Simulation summary

Within DFT-LDA, NaGa4 in I4/mmm (+1% uniaxial strain along [001], other dimensions held) is found to have a density of states within about 0.2 eV of the Fermi level of 0.192 states/eV per atom, an energy relative to the unstrained cell of 0.652 meV/atom and a uniaxial stress, positive in tension of 1.364 GPa.
alpha-diplatinum silicide (+3.6% [100] uniaxial strain) was studied in GGA-PBE, where its density of states within about 0.2 eV of the Fermi level equals 0.283 states/eV per atom, its mean Fermi velocity equals 9.422 10⁵ m/s, its energy relative to the unstrained cell equals 8.730 meV/atom and its uniaxial stress, positive in tension equals 5.050 GPa.
TlLa₃ in Pm3̄m was studied in LDA+U, where its density of states within about 0.2 eV of the Fermi level equals 1.341 states/eV per atom and its mean Fermi velocity equals 3.097 10⁵ m/s.
Within GGA-PBEsol, Cu3Au-type Ir₃Ta is found to have a density of states within about 0.2 eV of the Fermi level of 0.369 states/eV per atom and a mean Fermi velocity of 6.014 10⁵ m/s.
ordered Sn₀.₅Ge₀.₁₂₅Si₀.₃₇₅ in R3m ((0001) plane strained biaxially by +0.5%) was studied in GGA-PBEsol, where its density of states within about 0.2 eV of the Fermi level equals 0.195 states/eV per atom, its energy relative to the unstrained cell equals 0.357 meV/atom and its mean in-plane stress, positive in tension equals 0.452 GPa.
Within WC, VWN2 in R-3m (remark: doubtful) is found to have a density of states within about 0.2 eV of the Fermi level of 0.795 states/eV per atom and a mean Fermi velocity of 4.393 10⁵ m/s.
Within r²SCAN, tantalum(IV) carbide (TaC) in P6₃/mmc is found to have a density of states within about 0.2 eV of the Fermi level of 0.423 states/eV per atom.
CoPtAl6 in P-6m2 was studied in GGA-PBE, where its density of states within about 0.2 eV of the Fermi level equals 0.379 states/eV per atom.
Within optB88-vdW, rutile niobium(IV) oxide (pressurized to 12 GPa) is found to have a density of states within about 0.2 eV of the Fermi level of 0.446 states/eV per atom.
MnP-type cobalt monophosphide was studied in LDA (VWN), where its density of states within about 0.2 eV of the Fermi level equals 0.516 states/eV per atom.
Mo6PtAl in Pm-3 was studied in DFT-LDA (remark: doubtful), where its density of states within about 0.2 eV of the Fermi level equals 0.624 states/eV per atom.
Within r²SCAN, Ru₂B₃ in P6₃/mmc ((0001) plane strained biaxially by -0.5%) is found to have a density of states within about 0.2 eV of the Fermi level of 0.192 states/eV per atom, an energy relative to the unstrained cell of 0.876 meV/atom and a mean in-plane stress, positive in tension of -3.216 GPa.
Ta₄CN₃ in P3̄m1 was studied in GGA-PBEsol, where its density of states within about 0.2 eV of the Fermi level equals 0.307 states/eV per atom.
Within GGA-PBE, a two-dimensional (2D) nanosheet of ReMoSe₄ is found to have a density of states within about 0.2 eV of the Fermi level of 0.481 states/eV per atom.
NbTi₂Zr₂N₅ in C2/m ((001) plane strained biaxially by -1%) was studied in rev-vdW-DF2, where its density of states within about 0.2 eV of the Fermi level equals 0.392 states/eV per atom, its energy relative to the unstrained cell equals 3.582 meV/atom and its mean in-plane stress, positive in tension equals -5.403 GPa.
ZrGa2-type Al₂Ti was studied in r²SCAN, where its density of states within about 0.2 eV of the Fermi level equals 0.399 states/eV per atom.
Within DFT-LDA, Sn₃Pt₂ in P6₃/mmc is found to have a density of states within about 0.2 eV of the Fermi level of 0.330 states/eV per atom.
ZnRh₂Ge₃ in Fmm2 was studied in WC, where its density of states within about 0.2 eV of the Fermi level equals 0.465 states/eV per atom.
delta-tungsten mononitride was studied in GGA-PBE, where its density of states within about 0.2 eV of the Fermi level equals 0.500 states/eV per atom and its mean Fermi velocity equals 7.180 10⁵ m/s.
Within r²SCAN, platinum cobalt oxide delafossite is found to have a density of states within about 0.2 eV of the Fermi level of 0.941 states/eV per atom and a mean Fermi velocity of 2.223 10⁵ m/s.
Within SCAN, Pd₃Ti₃GeSi₂ in P6̄2m ((0001) plane strained biaxially by -1.2%) is found to have a density of states within about 0.2 eV of the Fermi level of 0.492 states/eV per atom.
auricupride (Cu₃Au) (+2% [001] uniaxial strain) was studied in GGA-PBEsol, where its density of states within about 0.2 eV of the Fermi level equals 0.295 states/eV per atom, its mean Fermi velocity equals 8.351 10⁵ m/s, its energy relative to the unstrained cell equals 1.079 meV/atom and its uniaxial stress, positive in tension equals 1.941 GPa.
Within AM05, PtPd2NiSi4 in Pm is found to have a density of states within about 0.2 eV of the Fermi level of 0.302 states/eV per atom.
GeSiCSn in Cm (pressurized to 20 GPa) was studied in r²SCAN, where its density of states within about 0.2 eV of the Fermi level equals 0.225 states/eV per atom.